* AlRh (space group No. 221), vacancy-mediated migration of rhenium, substituting for Al, as a complex with a vacant Al site: optB86b-vdW on r2SCAN geometries (remark: not checked against measurements; activation energies built on it missed their lab check) activation energy for migration in three dimensions 3.22 eV, maximum saddle-point energy of the dopant-moving jumps, with the lowest dopant–vacancy pair as zero 3.22 eV
* α-quartz SiO2(10-10) with 7.6 vicinal silanols per nm², after adsorbing 0.8 HF per nm², removal of one surface atom as H2O(g), surface area of 1.31 nm² per cell: RPBE//r2SCAN+rVV10 (remark: not checked against measurements; an upper bound) lowest-energy removal cost among the sites examined, any ligands taken off the surface 0.25 eV
* amorphous Ga-Zn-O with Ga:Zn = 5:1, O atom (bonded to 3 Ga; 2.74 Å from the defect) at an O vacancy (charge 0; the missing O was bonded to 3 Ga; nearest metals Ga at 1.4 Å, Ga at 1.6 Å, Ga at 2.0 Å, Ga at 2.8 Å and Zn at 3.1 Å): LAK on r2SCAN geometries (remark: such values missed their lab check; a learned potential made the glass) electric quadrupole coupling constant C_Q of the O-17 nucleus 4.39 MHz
* single W atom inserted into an amorphous SiN:H network with 20 at.% H, mean of per-cell minimum-energy sites: DD-PBE0 on r2SCAN geometries (remark: not checked against measurements; the glass is a bond-switching model) double donor level (2+/+) above Ev 1.82 eV, donor level (+/0) above Ev 2.70 eV
* a-In2O3, H on metal at interstitial H (charge -1): HSE06 on r2SCAN geometries (remark: such values missed their lab check, which had only other elements; a learned potential made the glass; some sites aren't minima in HSE06; some sites include a lasting rearrangement of the glass; most sites probably have a lower form) mean ²H abs(C_Q), 3 sites bonded to 3 In 0.030 MHz
* Ge(111), with one H on each top Ge atom, etch step (*Ge)3GeCl + HF(g) → (*Ge)2GeClF + *GeH (HF breaking the Ge-Ge back bond), 1.25 nm² cell: ωB97M-V//r2SCAN+rVV10 (remark: not checked against measurements) ΔE_ads before reaction (negative if bound) -0.27 eV, product energy with respect to the separated reactants 0.57 eV
* monoclinic HfO2 (space group P21/c), S on O's site next to W on Hf's site, charge +2, on the O site with 3 Hf at 2.04 to 2.14 Å, atom: S with 1 W at 2.28 Å, 4 Hf at 2.43 to 3.21 Å and 7 O at 2.60 to 2.92 Å, part of the defect: r²SCAN ground-state partial charge on sulfur from Bader analysis -0.90 e
* zircon (O4SiZr), vacancy–phosphorus defect pair (V_Si–P_Si), charge -3, atom: P with 4 O at 1.53 to 1.55 Å, part of the defect: PBEsol ΔSCF on r2SCAN geometries (remark: such values missed their lab check, which had only other elements) P 2p core-level shift with respect to P_Si in the +1 charge state -1.01 eV
* amorphous 2:1:3 indium-gallium-zinc oxide, O atom (bonded to 1 In and 3 Zn; to 4 Zn without the defect; 2.72 Å from the defect) at interstitial H (charge +1; as a hydroxyl; nearest metals Zn at 2.4 Å, Ga at 2.4 Å, In at 2.4 Å, Zn at 2.6 Å and In at 2.7 Å): LAK on r2SCAN geometries (remark: such values missed their lab check; a learned potential made the glass; includes a lasting rearrangement of the glass) electric quadrupole coupling constant C_Q of the O-17 nucleus -2.76 MHz
* amorphous Ga-Zn oxide (Ga:Zn = 1:1), Zn atom (bonded to 4 O; 3.37 Å from the defect) at an O vacancy (charge +2; the missing O was bonded to 2 Ga and 2 Zn; nearest metals Ga at 1.8 Å, Ga at 2.0 Å, Zn at 2.1 Å, Zn at 2.6 Å and Zn at 3.4 Å): r²SCAN (remark: such values missed their lab check; a learned potential made the glass; the sign means little, as η is near 1) ⁶⁷Zn NMR quadrupolar coupling parameter C_Q -20.3 MHz, ηQ 0.93
* amorphous In-Ga-Zn oxide (In:Ga:Zn = 4:1:1), O atom (bonded to 3 In and 1 Zn; 3.38 Å from the defect) at interstitial H (charge -1; as H on metal; nearest metals Ga at 1.6 Å, In at 2.0 Å, In at 3.1 Å, In at 3.3 Å and In at 3.4 Å): HSE06 on r2SCAN geometries (remark: such values missed their lab check; a learned potential made the glass; usually not the lowest form at this charge; includes a lasting rearrangement of the glass) electric quadrupole coupling constant C_Q of the O-17 nucleus -2.55 MHz
* amorphous InGaZnO4, Ga atom (neighbours O at 1.81, 1.88, 1.90 and 2.16 Å; nearest metal Zn at 2.98 Å; 2.13 Å from the defect) at an O vacancy with one H 3.5 Å away (charge 0; as H on metal; the missing O was bonded to 1 In, 1 Ga and 2 Zn; the metals nearest to the vacant site are Zn at 1.6 Å, Ga at 2.1 Å, Zn at 2.2 Å, Zn at 2.2 Å and Zn at 3.6 Å): LAK on r2SCAN geometries (remark: not checked against measurements; a learned potential made the glass; the isotropic part lacks core polarization; this form is never the stable one in HSE06) isotropic hyperfine parameter for ⁶⁹Ga 178 MHz, ⁶⁹Ga hyperfine tensor eigenvalue closest to zero 141 MHz, ⁶⁹Ga hyperfine principal value (intermediate in magnitude) 144 MHz, largest-magnitude principal value of the ⁶⁹Ga hyperfine tensor 249 MHz
* cleavage of SiH2Cl2* into SiHCl2* + H* on a NbSi2(10-12) slab terminated by Si and pre-covered by 3.9 N(CH3)2 per nm², in-plane cell area 1.53 nm²: harmonic transition-state theory on r2SCAN+rVV10//rev-vdW-DF2 (remark: the same calculation in rev-vdW-DF2 missed its lab check on clean surfaces' barriers; an adsorbed state may be short-lived; it may split as it lands; the surface itself rearranges; the layer rearranges into a higher form than its reference, and a lower one may exist; getting through the layer probably has a higher barrier) log10 k_fwd (s⁻¹) at 200 °C 10.7, log10 k_fwd (s⁻¹) at 300 °C 10.8, log10 k_fwd (s⁻¹) at 400 °C 10.9
* Mg substituting for Cu at the (112)[1-10] symmetric tilt grain boundary in θ-CuAl2, 1.21 solute atoms per nm²: r2SCAN + Landauer transport (remark: this method missed its lab check on pure metals' clean boundaries; may include another fault beside the boundary; a lower structure may exist; may not be converged) increase in resistance-area product over the clean boundary 0.005 fΩ m², Sharvin-corrected specific resistance 0.593 fΩ m², average electron reflection coefficient 37.1 %, area-normalized Landauer conductance 0.6258 ×10¹⁵ S/m²
* Ti substituting for Al at the Σ7 (321)[-111] symmetric tilt grain boundary in CsCl-type RuAl, 1.0 solute atoms per nm²: GGA-PBEsol (remark: not checked against measurements; the solute's site lies off the boundary plane) segregation energy from the same sort of site in bulk RuAl (negative if bound) at the most stable site 0.05 eV
* amorphous Ga-Zn-O with Ga:Zn = 1:5, O atom (neighbours Ga at 1.82 Å (which has 4 O), Zn at 1.96 Å (4 O), Zn at 1.97 Å (4 O)), pristine structure from quench run 4: r²SCAN (remark: not checked against measurements; a learned potential made the glass) initial-state contribution to the O 1s binding energy shift from the average over O atoms in the defect-free film -0.17 eV
* the reaction RhCp(CO)2* → Rh(CO)2* + (Cp)* on Rh(211) precovered with 11.2 H per nm², 1.78 nm² cell: harmonic transition-state theory on RPBE//rev-vdW-DF2 (remark: an adsorbate's ring lies on the surface, and has nearly left its metal; only an estimate, as no saddle converged; may be too fast, as any rise to the separated fragments isn't counted) log10 k_fwd (s⁻¹) at 200 °C 8.1, log10 k_fwd (s⁻¹) at 300 °C 9.0, log10 k_fwd (s⁻¹) at 400 °C 9.6
* regular Si-Si bond with added OH near the interface of nitrided SiO2 on Si(001), 1.2 Å deep in Si, measured from interface 1: HSE (remark: one site in one model; its rebonding leaves an atom further out short of a bond; the defect moves or rebonds away from this site) M_tot (spin) for charge state 0 1 μB, largest atomic Hirshfeld spin population, on Si, charge state 0 0.51 μB
* clean Ir(111), ordered monolayer of the carboxylic acid C5H10O2 (R-COOH → RCOO* + ½ H2, R = butyl), 4.49 molecules/nm², 2 per cell: r2SCAN+rVV10 on rev-vdW-DF2 geometries (remark: this kind of calculation missed its lab check; such changes were mostly too negative) WF shift vs. uncoated substrate -2.12 eV
* H at the Σ11 (113)[1-10] symmetric tilt grain boundary in fcc Au, one solute atom per 0.71 nm²: RPBE (remark: only its sign in r2SCAN was checked against measurements) change in Griffith work of interfacial separation per solute atom (Rice-Wang, negative if embrittling), solute at the energetically preferred site on either fracture surface -0.60 eV
* amorphous In-Zn oxide (In:Zn = 1:3), O atom (bonded to 1 In and 3 Zn; 2.92 Å from the defect) at an O vacancy (charge +2; the missing O was bonded to 1 In and 3 Zn; nearest metals Zn at 2.1 Å, Zn at 2.1 Å, In at 2.5 Å, Zn at 2.8 Å and In at 3.3 Å): r²SCAN (remark: such values missed their lab check; a learned potential made the glass) electric quadrupole coupling constant C_Q of the O-17 nucleus -2.75 MHz, ηQ 0.51
* tetragonal (P42/nmc) ZrO2 with La on 6.25% of the cation sites, Sc on 6.25% of the cation sites and compensating vacancies on 3.12% of the O sites, stress-free, one quasi-random Zr28La2Sc2O62 cell: GGA-PBEsol (remark: not checked against measurements; the tetragonal cell is distorted, and is tetragonal only on average) pseudocubic short-axis length 5.102 Å, second-longest pseudocubic lattice parameter 5.114 Å, longest pseudocubic axis 5.179 Å
* bixbyite O3Y2, vacancy–silicon defect pair (V_O–Si_Y), charge +2, C1 symmetry, local vibrational mode: the highest of 4: r²SCAN (remark: its lab check passed, but had no case like this) harmonic wavenumber ν̃ 789 cm⁻¹, harmonic frequency with the defect's ²⁸Si replaced by ³⁰Si 778 cm⁻¹
* Pca2₁ Hf0.5Zr0.5O2 with 3.12% Sr on cation sites, compensated by vacancies on 1.56% of O sites, (111) film, in-plane biaxial strain -1%, a single quasi-random Zr16Hf15SrO63 configuration, best (lowest) unconstrained path found for reversing P in 32 f.u.: HSE06 on r2SCAN+rVV10 geometries (remark: not checked against measurements) transition-state energy for polarization switching, relative to the initial polar state 40.1 meV per formula unit